Crystal & Symmetry & System & Method & Remark & ΔE$_{sub}$ [eV] \\
\hline
hexagonal Sb2Te & P-3m1 & S substituting for Te (3-fold site), 1 in 12 & rVV10 & - & -0.20 \\
L12 ZrAl$_3$ & - & $\mathrm{Hf_{Zr}}$ center, 1/8 substitution & SevenNet-0 (machine-learned potential) & - & 0.35 \\
cubic CaSiO$_3$ perovskite & Pm$\bar{3}$m & $\mathrm{Ti_{Ca}}$ center, 1/8 substitution & r²SCAN+D3(BJ) & - & 3.92 \\
hexagonal Rh$_2$Al$_5$ & P6$_3$/mmc & $\mathrm{Ga_{Al}}$ center (next to 6 Al and 6 Rh), 1/20 substitution & optB88-vdW & doubtful: it includes the strain energy of another functional's geometry & 0.69 \\
tetragonal Ba$_3$Ir$_4$Ge$_4$ & I$\bar{4}$2m & $\mathrm{Co_{Ir}}$ center, 1/12 substitution & DFT-PBEsol & - & 0.60 \\
Cs4O5At & I4 & N substituting for O (site 2 of 2), 1 in 15 & DFT (r2SCAN) & - & 4.44 \\
monoclinic Ta$_2$Nb$_2$MoSe$_{10}$ & Cm & $\mathrm{Bi_{Se}}$ center (site 8 of 10), 1/30 substitution & r²SCAN+rVV10 & doubtful: it includes the strain energy of another functional's geometry & 1.99 \\
ilmenite MgTiO$_3$ & - & $\mathrm{In_{Mg}}$ center, 1/8 substitution & BLYP & doubtful: it includes the strain energy of another functional's geometry & 4.93 \\
tetragonal La$_2$Ir$_4$AsP$_3$ & P$\bar{4}$m2 & $\mathrm{Ge_{As}}$ center, 1/4 substitution & DFT (r2SCAN) & - & 0.13 \\
trigonal NbWCo$_4$ & P$\bar{3}$m1 & $\mathrm{Zr_{Nb}}$ center, 1/6 substitution & DFT (r2SCAN) & - & -0.14 \\
tetragonal PbTe$_3$ & P4/nmm & $\mathrm{P_{Te}}$ center (next to 6 Te), 1/24 substitution & r²SCAN+rVV10+SOC & doubtful: it includes the strain energy of another functional's geometry & 0.87 \\
In3Ga3AlSb7 & Cm & Sn substituting for In (site 2 of 3), 1 in 9 & BEEF-vdW & doubtful: the k-mesh, or the interpolation on it, may be too coarse & 0.36 \\
CsCl-type RuAl & - & $\mathrm{Zr_{Al}}$ center, 1/16 substitution & hybrid DFT (HSE06) & - & -0.32 \\
cinnabar-type HgSe & P3$_2$21 & $\mathrm{Ge_{Hg}}$ center, 1/12 substitution & DFT (r2SCAN) & doubtful: it includes the strain energy of another functional's geometry & 0.72 \\
trigonal Ca$_3$Cu$_2$Mn$_2$As$_4$ & P$\bar{3}$m1 & $\mathrm{Bi_{As}}$ center (3-fold site), 1/12 substitution & DFT (LDA) & doubtful: it includes the strain energy of another functional's geometry & 1.37 \\
monoclinic Ge$_9$Si$_7$ & Cm & $\mathrm{As_{Ge}}$ center (site 8 of 9), 1/18 substitution & DFT-PBEsol & doubtful: it relaxed to a cell whose proportions differ from the given one's by over 8% & 0.50 \\
HfTeSe4 & - & S substituting for Se (next to 2 Hf and 1 Te) in a sheet, 1 in 24 & hybrid DFT (HSE06) & doubtful: it includes the strain energy of another functional's geometry & -0.15 \\
monoclinic Ta$_2$Nb$_7$ & C2/m & $\mathrm{Hf_{Nb}}$ center (site 1 of 4), 1/28 substitution & r²SCAN+rVV10 & doubtful: it includes the strain energy of another functional's geometry & 0.23 \\
tetragonal CaCuO$_2$ & P4/mmm & $\mathrm{Bi_{Ca}}$ center, 1/8 substitution & DFT (LDA) & doubtful: it includes the strain energy of another functional's geometry & 4.53 \\
monoclinic Sr$_3$Ga$_2$P$_4$ & C2/c & $\mathrm{Ge_{Ga}}$ center, 1/8 substitution & optB88-vdW & doubtful: it includes the strain energy of another functional's geometry & 1.28 \\
cubic La$_6$In$_2$CO & Fm$\bar{3}$m & $\mathrm{Sc_{In}}$ center, 1/8 substitution & r²SCAN+rVV10 & doubtful & 2.79 \\
B2 VRu & Pm-3m & Rh substituting for V, 1 in 16 & MACE-MPA-0 (machine-learned potential) & - & 0.02 \\
tetragonal scheelite BiVO$_4$ & - & $\mathrm{Pt_{V}}$ center, 1/4 substitution & DFT-PBEsol & - & 9.60 \\
rhombohedral In$_7$P$_3$As$_4$ & R3 & $\mathrm{Te_{As}}$ center (site 2 of 2), 1/8 substitution & DFT-PBEsol & doubtful & 0.14 \\